DFT results

Formula & Space group & System & Functional & Remark & Result \\
\hline
Cs2GeCl6 & Fm-3m & S on Cl's site, in the growth that favours it most & r2SCAN+rVV10 with HSE06 band edges & - & E$_{form}$ (E$_F$ at midgap) 1.41 eV \\
bixbyite indium sesquioxide & Ia$\bar{3}$, no. 206 & molybdenum diffusing interstitially, 3+ charge state, unpaired electrons: 3 & r2SCAN & At the lowest form or the saddle a carrier is only weakly bound, and spreads over much of the supercell & 3D migration barrier 2.17 eV \\
rubidium hexachloroplatinate(IV) & Fm$\bar{3}$m, no. 225 & platinum vacancy ($\mathrm{V_{Pt}}$) & r2SCAN+rVV10 with HSE06 band edges & - & (1−/2−) double acceptor level above the valence band 2.74 eV; (1−/2−) double acceptor level below the conduction band 0.41 eV \\
PdGe$_{0.75}$Si$_{0.25}$ & Pnma, no. 62 & disordered solid solution & r2SCAN & - & ⟨d$_{NN}$(Pd–Ge)⟩ 2.58 Å; ⟨d$_{NN}$(Pd–Si)⟩ 2.52 Å; mean nearest-neighbour Ge–Ge distance 2.92 Å; ⟨d$_{NN}$(Ge–Si)⟩ 2.90 Å; mean nearest-neighbour Si–Si distance 2.89 Å \\
wurtzite-stannite Ag$_2$HgSnSe$_4$ & - & mercury vacancy ($\mathrm{V_{Hg}}$) & r2SCAN+rVV10 with HSE06 band edges & - & number of unpaired electrons in the 0 charge state 0.00; number of unpaired electrons in the -1 charge state 1; number of unpaired electrons in the -2 charge state 0.00 \\
HZO & Pc, no. 7 & defect pair of a nitrogen dopant on an oxygen site and a lanthanum dopant on a zirconium site ($\mathrm{N_{O}}$–$\mathrm{La_{Zr}}$), ordered arrangement of the alloy atoms & r2SCAN & - & (2+/1+) double donor level above the valence band 0.82 eV; (1+/0) donor level above the valence band 1.14 eV; (0/2−) transition level above the valence band 1.52 eV \\
LaV$_3$O$_9$ & P2$_1$/m, no. 11 & nitrogen dopant on an oxygen site ($\mathrm{N_{O}}$), defect at 4f (0.39, 0.59, 0.56), synthesis conditions under which it forms most readily & r2SCAN with HSE06 band edges & further charges may be stable & E$_{form}$ (E$_F$ at midgap) 4.11 eV \\
BaSb$_2$Se$_4$ & P2$_1$/c, no. 14 & fluorine dopant on a selenium site ($\mathrm{F_{Se}}$), Wyckoff 4e, x = 0.23, y = 0.16, z = 0.57 & r2SCAN+rVV10 with HSE06 band edges & - & zero-phonon line for electron capture in charge state 0 1.00 eV; d$_{FC}$ (electron capture, initial charge state 0) 0.58 eV; mean energy of the phonons coupled to electron capture by a center of charge 0 11 meV; lower-bound estimate of the Huang–Rhys parameter S for electron trapping in charge state 0 51.0; classical electron capture barrier ΔE$_b$ (initial charge 0) 0.07 eV; emission maximum assuming radiative electron capture by a center of charge 0 0.41 eV \\
BeAl2SiN4 & I-42m & Si vacancy & HSE06 & - & (1−/2−) double acceptor level above the valence band 3.24 eV; (1−/2−) double acceptor level below the conduction band 1.45 eV; (2−/3−) triple acceptor level above the valence band 3.73 eV; (2−/3−) triple acceptor level below the conduction band 0.96 eV; (3−/4−) transition level above the valence band 4.28 eV; (3−/4−) transition level below the conduction band 0.41 eV \\
bismuth iridate & Fd$\bar{3}$m, no. 227 & neutral bismuth vacancy ($\mathrm{V_{Bi}}$), Bi-rich & r2SCAN & - & energy of formation with atoms fixed at their unrelaxed positions 3.63 eV; Δμ$_{tot}$ 0.0 μ_B \\
Ta6Fe7 & R-3m & (01-12) surface, ending in half a plane of Fe over Ta, Fe and Ta2Fe2 & r2SCAN & - & surface energy per unit area 2.97 J/m2 \\
Sr3ZnPtO6 & R-3c & self-trapped hole & r2SCAN & - & trapping energy E$_{trap}$ 0.35 eV; E$_t$ − E$_v$ 1.07 eV; distortion energy E$_{dist}$ 0.72 eV \\
(0001) Mg$_2$ScCr$_3$S$_8$ surface & R$\bar{3}$m, no. 166 & top layer half a layer of Sc, then Mg & r2SCAN & - & surface energy per unit area 0.99 J/m2 \\
(2 0 1) Mg$_7$NiO$_8$ surface & P4/mmm, no. 123 & top layer Mg$_2$O$_2$, then MgNiO$_2$, from the bulk band edges & r2SCAN+U & - & electron affinity 1.13 eV \\
Si2(CN2)N2 & Aea2 & interstitial Ta & r2SCAN with HSE06 band edges & further charges may be stable & number of unpaired electrons in the -3 charge state 0.00 \\
(1 0 0) rubidium tetrathiotungstate surface & Pnma, no. 62 & top layer S, then Rb, from the bulk band edges & r2SCAN+rVV10 & - & electron affinity 3.12 eV \\